Calculated properties

At the rev-vdW-DF2 level, Al(CH3CH(CH2)CH3) adsorbed on Al-terminated Ni2Al3(10-11) shows a minimum Al-Al bond length between adsorbate and surface of 2.58 angstrom, a d(Al–C) in the adsorbate of 2.00 angstrom and a length of the longest C-C bond within the adsorbed species of 1.54 angstrom.